Simulation summary

| Compound | Space group | Case | Method | Remark | Result |
|---|---|---|---|---|---|
| Zr2Sc2N3 | - | (001) thin film, about 11 Å thick (on the ordered crystal's own axes), with Hf for the outermost Zr | PBEsol | - | DOS near EF (about ±0.2 eV) 0.526 states/eV per atom |
| Nb2RhCo2 | P4/mbm | - | r²SCAN | - | a-axis lattice constant 6.825 Å; lattice parameter c 2.975 Å |
| Cd8S3Se5 | P3m1 | As substituting for Se (site 2 of 5), 1 in 15 | r²SCAN | doubtful: the moment doesn't fit the electron count, so bands are partly filled on this k-mesh | total spin magnetic moment of the cell 0.556 μB; maximum spin magnetic moment on a single atom 0.184 μB |
| Cu2Mg5Ca | Immm | - | PET-MAD-S 1.6 (machine-learned potential) | - | volume 21.7 Å³/atom |